According to hybrid DFT (HSE06), Y on Si's site in diamond cubic Si [Fd-3m] (charge 0, spin 1/2, about C1 symmetry, nucleus: Si with 4 Si at 2.35 to 2.36 Å, 5.33 Å from the atom with the most spin) (remark: sensitive to the k-mesh) has an integrated spin magnetization in the atom's Voronoi volume of 0.028 electrons, a s-orbital spin population in the atom's PAW sphere of 0.003 electrons and a spin-up minus spin-down p occupation in the atom's PAW sphere of 0.011 electrons.
According to r²SCAN+rVV10, the reaction Mg* + TMEDA(g) → Mg(TMEDA)* (TMEDA = tetramethylethylenediamine) at a top Mg atom (originally bonded to 5 Cl) on MgCl2(10-14) (1.56 nm² cell) (remark: not checked against measurements) has a reaction energy of the ligand's uptake of -1.63 eV.
At the RPBE on rescaled r²SCAN geometries level, a freestanding 1.1 nm thick membrane with (111) surface orientation, made of elemental rhodium [No. 225] (5 atomic planes, ordered array of 8 H adatoms per nm² on the upper surface) (remark: functionals differ widely on its moments) shows a maximum atomic magnetic moment of 0.00 μ_B.
At the RPBE//rev-vdW-DF2 level, Al(C2H5) on the mixed aluminum/scandium-terminated Al3Sc (111) surface (remark: the same calculation in rev-vdW-DF2 missed its lab check) shows a formation energy referenced to solid Al and gas-phase CH4 and H2 of 1.22 eV.
According to ωB97M-V//ωB97X-D3(BJ), the gas-phase dissociation CF3COOH⁻ → CF2C(O)OH + F⁻ (parent molecule: trifluoroacetic acid) (remark: not checked against measurements; the ion is at best metastable) has an energy of dissociation at 0 K of 1.64 eV.
According to harmonic transition-state theory on RPBE//rev-vdW-DF2, *CH3NCH2CH2N → *CH2NCH2CH2N + *H on the Al/Ni-terminated NiAl(110) facet has a log10 of the forward rate constant in s⁻¹ at 200 °C of 3.0, a log10 of the forward rate constant in s⁻¹ at 300 °C of 4.8, a log10 of the forward rate constant in s⁻¹ at 400 °C of 6.2 and a log10 of the reverse rate constant in s⁻¹ at 300 °C, per site at unit coverages of 7.9.
According to harmonic transition-state theory on RPBE//rev-vdW-DF2, the reaction Ta(N(CH3)2)5(NH2)* → Ta(N(CH3)2)4(NH2)* + N(CH3)2* on N-terminated ε-TaN(10-11) has a log10 of the forward rate constant in s⁻¹ at 200 °C of 10.4, a log10 of the forward rate constant in s⁻¹ at 300 °C of 10.8, a log10 of the forward rate constant in s⁻¹ at 400 °C of 11.1 and a log10 of the reverse rate constant in s⁻¹ at 300 °C, per site at unit coverages of -16.7.
At the DFT (r2SCAN) level, polar orthorhombic (Pca21) ZrO2 with Yb on 12.5% of the cation sites and compensating vacancies on 3.12% of the O sites (stress-free, one quasi-random Zr28Yb4O62 cell, single domain, axis 1 the long one and 3 along the polarization as counted from fluorite) (remark: not checked against measurements) shows a stiffness coefficient C11 of 325 GPa, a stiffness coefficient C22 of 382 GPa, a stiffness coefficient C33 of 375 GPa, a stiffness coefficient C23 of 131 GPa, a stiffness coefficient C13 of 99 GPa and a stiffness coefficient C12 of 134 GPa.
According to LC-ωPBE-D3(BJ)/SMD//B3LYP-D4, aqueous-phase Si–O bond scission in the SiO2 cluster model Si(OSiH3)2(OH)-OSiH3 by HO2⁻ without O–O cleavage in the anion (3 added explicit waters, c(etchant) = 1 mol/L, along the associative path) (remark: this method missed its lab check; the change with temperature is unreliable) has a log10 of the Eyring rate constant per bond (s⁻¹) at 80 °C and 1 M etchant of 2.1.
According to PBE0-D3(BJ)/SMD//B3LYP-D4, the aqueous cleavage of the Si-O bond of Si(CH3)2(CH2OC(O)(C(CH3)(=CH2)))-OCH3 by OH⁻ (3 further explicit waters, etchant at 1 mol/L, associative path) (remark: this method missed its lab check) has a Gibbs energy of activation at 25 °C taken as the largest increase from the reactants or any preceding minimum of 60.7 kJ mol⁻¹ and a log10 of the Eyring rate constant per bond (s⁻¹) at 25 °C and 1 M etchant of 2.2.
According to rev-vdW-DF2, AlH(CH3)2(ads) → Al(CH3)2(ads) + H(ads) on θ-CuAl2(001) (Al termination, Cu precoverage 21.9 nm⁻²) (A = 1.46 nm²) (remark: this method missed its lab check on clean surfaces' barriers; the layer has a lower arrangement that the search missed; the barrier may be too high, as the path starts above the reactants' lowest state; the surface itself rearranges; counts from the reactant's rearranged layer; the layer is metastable; the top lies below the separated reactants or products) has an E_a,app (from the gas-phase reactant) of -2.01 eV and a ΔE_a,app (covered − clean), with gas-phase reference states of -0.92 eV.
At the r²SCAN+rVV10 level, SiCl4 on the hydroxylated (001) facet of monoclinic-phase HfO2 bearing 7.6 bridging OH nm⁻² (associative (non-dissociative) adsorption at 0.95 nm⁻²) shows a shortest bond from adsorbate Cl to surface Hf of 2.73 Å, a shortest bond from adsorbate Si to surface O of 1.64 Å, a shortest H···Cl hydrogen-bond distance (surface O-H donor) of 2.24 Å and a largest change in Si–Cl bond distance upon adsorption of 0.326 Å.
At the HSE06 on r²SCAN geometries level, an O atom (bonded to 2 Ga and 2 Zn; 3.32 Å from the defect) at interstitial H (charge -1; as H on metal; nearest metals Ga at 1.6 Å, In at 2.5 Å, In at 2.8 Å, In at 3.1 Å and Ga at 3.2 Å) in amorphous form of InGaZnO4 (remark: such values missed their lab check; a learned potential made the glass; usually not the lowest form at this charge) shows a ¹⁷O quadrupole coupling constant (C_Q) of -3.62 MHz.
According to DFT (r2SCAN), a Zn atom (bonded to 4 O at 1.92 to 2.04 Å) in amorphous In-Ga-Zn oxide (In:Ga:Zn = 4:2:3) (defect-free, quenched sample 1) (remark: such values missed their lab check; a learned potential made the glass) has a C_Q (e²qQ/h) of ⁶⁷Zn of 16.9 MHz and an EFG asymmetry parameter η of 0.30.
According to transition-state theory on r²SCAN+rVV10, the reaction O-[C4H12NSi]* + Ru(EtCp)2 → O-Ru(EtCp)* + [C4H12NSi]EtCp (Ru(EtCp)2 = bis(ethylcyclopentadienyl)ruthenium) at a full inhibitor layer of bis(dimethylamino)dimethylsilane (bound by SiMe2(NMe2)2 + H* → SiC4H12N* + C2H7N; 2.1 per nm²), less one molecule per cell, on amorphous SiO2 surface with an OH density of 4.1 nm⁻² (1.45 nm² surface unit cell, gas-phase pressure of 10 Pa) (remark: not checked against measurements; a higher saddle may lie on the way; an unconfirmed saddle; one patch of a glass that a learned potential made; the reference layer relaxed to a lower form; the slab has a lower form; with estimated vibrations) has a log10 of the net rate per site in s⁻¹ at 150 °C, ignoring competing reactions of -40.4, a log10 of the net rate per site in s⁻¹ at 250 °C, ignoring competing reactions of -33.4 and a log10 of the net rate per site in s⁻¹ at 350 °C, ignoring competing reactions of -28.5.
According to DFT (r2SCAN), the point defect Ta_Al in wurtzite aluminium nitride [No. 186] has a net atomic charge of Ta from Bader analysis, defect charge state +2 of 2.56 e, a net atomic charge of Ta from Bader analysis, defect charge state +1 of 2.20 e, a net atomic charge of Ta from Bader analysis, defect charge state 0 of 1.80 e and a net atomic charge of Ta from Bader analysis, defect charge state -1 of 1.38 e.